Calculated properties

HISS gives an O vacancy with 2 F atoms added near the interface between orthorhombic Hf₀.₅Zr₀.₅O₂(100) and amorphous Al₂O₃ (0.7 Å into the amorphous Al2O3 from interface 1) (remark: one site in one model; a metastable level in HSE06; involves a charge at which the stack's own anions bond to each other; the same calculation in HSE06 missed its lab check) a thermodynamic transition level (+2/+1) with respect to the valence band maximum of orthorhombic Hf₀.₅Zr₀.₅O₂ of 2.32 eV.
HSE gives oxygen interstitial near the interface between orthorhombic Hf₀.₅Zr₀.₅O₂(100) and amorphous SiO₂ (4.4 Å into the amorphous SiO2 from interface 1, bonded to 2 Si at charge 0, bonded to 2 Si at charge -2) (remark: one site in one model; the defect moves or rebonds away from this site; not converged with the cell's size; its depth differs with its charge; this method missed its lab check) a thermodynamic transition level (-1/-2) with respect to the valence band maximum of orthorhombic Hf₀.₅Zr₀.₅O₂ of 4.58 eV, a (-1/-2) defect level below E_C of o-Hf₀.₅Zr₀.₅O₂ of 0.98 eV, a trap energy E_T − E_V for the -1/-2 transition, with respect to the a-SiO₂ valence band of 5.18 eV and a trap level (-1/-2) below E_C of a-SiO₂ of 2.30 eV.